Crystal	Space group	Case	Method	Remark	Result
RuAl	Pm-3m	rearranged defect that began as N on Al's site	PBEsol + defect scattering theory	not checked against measurements; a host atom left its site as it relaxed	specific residual resistivity (dilute limit) 15.6 μΩ cm per at.%
Al3Ir	P63/mmc	interstitial N next to a vacancy of Ir	LAK + defect scattering theory	not checked against measurements; the lattice has imaginary phonons in one or more functionals; a host atom left its site as it relaxed; may depend on the cell's size	direction-averaged residual resistivity per atomic percent in the dilute limit 87.5 μΩ cm per at.%
tetragonal Pt2 Si1	I4/mmm	nitrogen-vacancy pair (N(i)–V(Si)), in a hole beside the vacant site	RPBE + defect scattering theory	not checked against measurements	direction-averaged residual resistivity per atomic percent in the dilute limit 25.7 μΩ cm per at.%
TiSi2	Cmcm	interstitial C next to a vacancy of Ti	r2SCAN + defect scattering theory	not checked against measurements; only metastable, as the same atoms are lower as a pair	direction-averaged residual resistivity per atomic percent in the dilute limit 62.5 μΩ cm per at.%; Δρ_0,a/c in the dilute limit 48.3 μΩ cm per at.%; dρ_0,b/dc (c → 0) 101 μΩ cm per at.%; Δρ_0,c per at.% in the dilute limit 38.2 μΩ cm per at.%
cubic Al1 Os1	Pm-3m	rearranged defect that replaces one Al with N	RPBE + defect scattering theory	not checked against measurements; may depend on the cell's size; spin-orbit coupling would change it; probably only metastable against splitting into two defects	specific residual resistivity (dilute limit) 16.5 μΩ cm per at.%
Al3Zr	I4/mmm	interstitial N next to a vacancy of Al, vacancy on the 4c Al site, D023 structure	PBEsol + defect scattering theory	not checked against measurements	direction-averaged residual resistivity per atomic percent in the dilute limit 26.2 μΩ cm per at.%
cubic Co1 Si2	Fm-3m	single additional Ar atom, kick-out configuration on an Co site	LAK + defect scattering theory	not checked against measurements; less reliable, as a host atom has left its site; probably only metastable against splitting into two defects	specific residual resistivity (dilute limit) 25.8 μΩ cm per at.%
cubic Al3 Sc1	Pm-3m	oxygen-vacancy pair (O(i)–V(Sc))	PBEsol + defect scattering theory	not checked against measurements	specific residual resistivity (dilute limit) 26.0 μΩ cm per at.%
trigonal Al3 Pt2	P-3m1	N at a vacancy of Pt near Pt on Al's site, replacing one 1a Al atom	RPBE + defect scattering theory	not checked against measurements	direction-averaged residual resistivity per atomic percent in the dilute limit 57.1 μΩ cm per at.%
LiAl	Fd-3m	interstitial N next to a vacancy of Li, in a hole beside the vacant site	LAK + defect scattering theory	not checked against measurements; less reliable, as a host atom has left its site; may not be converged with the cell's size	specific residual resistivity (dilute limit) 88.7 μΩ cm per at.%
hexagonal Al5 W1	P6322	nitrogen-vacancy pair (N(i)–V(Al)), vacancy on the 2b Al site, in a hole beside the vacant site	RPBE + defect scattering theory	not checked against measurements; only the initial slope, as a whole at.% may add far less; probably only metastable against splitting into two defects	direction-averaged residual resistivity per atomic percent in the dilute limit 42.0 μΩ cm per at.%
cubic Al3 Lu1	Pm-3m	single additional Cl atom, kick-out configuration on an Al site	LAK + defect scattering theory	not checked against measurements; a host atom left its site as it relaxed	specific residual resistivity (dilute limit) 34.5 μΩ cm per at.%
cubic Al2 Lu1	Fd-3m	carbon-vacancy pair (C(i)–V(Lu))	RPBE + defect scattering theory	not checked against measurements; a host atom left its site as it relaxed	specific residual resistivity (dilute limit) 55.0 μΩ cm per at.%
trigonal Al3 Cu2	P-3m1	rearranged defect that replaces one Cu with Cl	LAK + defect scattering theory	not checked against measurements; less reliable, as a host atom has left its site	direction-averaged residual resistivity per atomic percent in the dilute limit 33.8 μΩ cm per at.%
orthorhombic Si1 Y1	Cmcm	carbon-vacancy pair (C(i)–V(Y)), in a hole beside the vacant site	PBEsol + defect scattering theory	not checked against measurements; probably only metastable against splitting into two defects	direction-averaged residual resistivity per atomic percent in the dilute limit 92.3 μΩ cm per at.%
cubic Al1 Ni1	Pm-3m	defect formed when H substituted on the Al site rearranges	r2SCAN + defect scattering theory	not checked against measurements; a host atom left its site as it relaxed; another form has nearly the same energy	specific residual resistivity (dilute limit) 8.53 μΩ cm per at.%